crystal  space group  system  theory  remark  result
silver copper aluminum sulfide (AgCuAl2S4)  I-42m, #121  -  PBEsol  -  average electron effective mass 0.21 mₑ
palladium tin antimonide (Pd6SnSb2)  P-62m, #189  (10-10) facet, 12.9 Å film  r2SCAN+SOC  -  vacuum work function 4.6 eV
Hg9Cd3S10Se2  Pm, #6  -  r2SCAN  -  average distance from Cd to its 4 nearest neighbors 2.567 angstrom; average distance from Hg to its 4 nearest neighbors 2.592 angstrom
Zr4C3P  R-3m, #166  -  MACE-MPA-0 (machine-learned potential)  -  lowest zone-center optical phonon frequency (negative if imaginary) 110.7 cm⁻¹
(100)-oriented U2SbN2 surface  I4/mmm, #139  7.6 Å film  PET-OMat-S (machine-learned potential)  -  surface energy γ 1.2 J/m²
PtInF6  C2/m  sheet, 1 layer  HSE06+D3(BJ)  doubtful: it includes the strain energy of another functional's geometry  formation energy -1.7 eV per atom
lithium hafnium zirconium nitride (LiHfZrN3)  C2/m, #12  -  r2SCAN  -  V/N 12 Å³ per atom
GaIn3Se3S  Pm, #6  isolated sheet, 1 layer  r2SCAN+D4  doubtful  ionization potential 6.1 eV
tantalum vanadium carbide (Ta7VC8)  P-1, #2  -  r2SCAN  -  unit-cell edge length a 3.137 angstrom; b 5.431 angstrom; cell length c 10.38 angstrom
(110)-oriented intermetallic MgZrPtAg surface  F-43m, #216  9.3 Å film  HSE12s  doubtful: it includes the strain energy of another functional's geometry  surface energy γ 1.2 J/m²
rock-salt CrN  -  aluminum substitutional on chromium (Al_Cr), 1 in 16  PBEsol  not the ground state  unit-cell edge length a 4.057 angstrom; average nearest-neighbor distance at the 6-coordinate dopant site 1.999 angstrom; relative change in volume per atom 0.690 %
(11-20)-oriented intermetallic RuRh3Co2 surface  P3m1, #156  5.3 Å film  PBEsol  -  vacuum work function 4.7 eV
AlGaBAs3  Imm2, #44  neutral aluminum-on-gallium antisite (Al_Ga), 54-atom cell  HSE06  -  theoretical max. energy gap near E_F 1.591 eV; theoretical gap between the highest occupied and lowest unoccupied levels 1.591 eV
cesium hydride (CsH)  P63/mmc, #194  (10-10) facet, 11.2 Å film  HSE06  -  ionization potential 2.8 eV
SnRh2Ca2SiN2  P21/m, #11  -  PET-OMAD-S (machine-learned potential)  -  elastic-constant Debye temperature T_D 321.6 K
CoPdSi4  R-3m  -  HSE12  -  D(E) averaged from about 0.4 eV below to about 0.4 eV above E_F 0.143 states/eV per atom